At the DFT-PBEsol level, BaCuAs (P-6m2) shows an E_f of -0.77 eV atom⁻¹.

According to DFT-r2SCAN, tetragonal Pt₃Ni₂In (No. 123) has an atomic volume of 14.5 Å^3/atom.